GeBiSbTe4 in R3m, no. 160, nanosheet, 1 layer; r2SCAN+rVV10; energy of cleavage 0.34 J/m²
Janus SnSSe in P3m1, sheet, 2 layers; PBE+D3(BJ); energy of cleavage 0.36 J/m²
rhombohedral BiSbTe$_3$ in #160, 2D sheet, 2 layers thick; MACE-MPA-0+D3(BJ) (machine-learned potential); energy of cleavage 0.50 J/m²
monoclinic InSe in C2/m, sheet, 3 layers; MACE-MPA-0+D3(BJ) (machine-learned potential); energy of cleavage 0.50 J/m²
rhombohedral CrGeTe$_3$ in #148, 2D sheet, 1L; r2SCAN+D3(BJ); energy of cleavage 0.33 J/m²
monoclinic S$_{10}$Sn$_3$Ti$_2$ in #12, 2D sheet, 1L; MACE-MPA-0+D3(BJ) (machine-learned potential); energy of cleavage 0.45 J/m²
hexagonal BN in #187, 2D sheet, 1L; rev-vdW-DF2; energy of cleavage 0.35 J/m²
trigonal ordered Ga$_{0.5}$Al$_{0.5}$Te in #156, 2D sheet, 1L; PBE+D3; energy of cleavage 0.25 J/m²
orthorhombic PdS2 in Pbca, sheet, 2 layers; rev-vdW-DF2; energy of cleavage 0.43 J/m²
3R-S$_2$Ta in #160, 2D sheet, 2 layers thick; optB88-vdW; energy of cleavage 0.46 J/m²
hexagonal NbSSe in #186, 2D sheet, 1L; DFT (LDA) (remark: doubtful: it includes the strain energy of another functional's geometry); energy of cleavage 0.33 J/m²
β-HfIN, 2D sheet, 2 layers thick; PBE+D3(BJ); energy of cleavage 0.37 J/m²